DFT results

| Compound | Symmetry | Functional | Calculated lowest direct band-gap energy E_dir [eV] |
|---|---|---|---|
| In2Sr2O2S3 | C2/m, monoclinic | LDA | 1.764 |
| TiCaN2 | I-42d, tetragonal | PBEsol | 2.632 |